the wurtsalt N2ZnZr (11-20) surface was studied in r2SCAN, where its surface energy equals 1.6 J m-2.
the Mg2S3Zn (310) surface (Cmc21) was studied in r2SCAN+rVV10, where its surface energy equals 0.7 J m-2.
the B2NdRu2 (101) surface (Fddd) was studied in r2SCAN, where its surface energy equals 1.9 J m-2.
The (111) surface of ZnAl5O8 (F-43m) was studied in r2SCAN, where its surface energy equals 0.3 J m-2.
Within r2SCAN+rVV10, the (20-1) surface of CaHf(AsO4)2 (C2/m) is found to have a surface energy of 0.9 J m-2.
Within r2SCAN, the GeHTa (11-22) surface (P-6m2) is found to have a surface energy of 1.8 J m-2.
Within r2SCAN, the C3Mo2Zr2 (201) surface (C2/m) is found to have a surface energy of 2.3 J m-2.
Within r2SCAN+rVV10, the (10-14) face of ecandrewsite (O3TiZn) is found to have a surface energy of 1.1 J m-2.